We ran r²SCAN on an N vacancy with added H near the interface of pseudomorphic Al0.25Ga0.75N on GaN(0001) (1.0 Å into the Al0.25Ga0.75N from interface 1, the Ga face, (0001), of GaN against Al0.25Ga0.75N) (remark: one site in one model; the passivant doesn't stay bonded at the defect; not checked against measurements) and found that its binding energy (positive if bound) relative to interstitial H 5.0 Å into the Al0.25Ga0.75N (Fermi level at the VBM of GaN) is 0.85 eV and its binding energy (positive if bound) relative to interstitial H 5.0 Å into the Al0.25Ga0.75N (Fermi level at mid-gap of GaN) is 0.85 eV.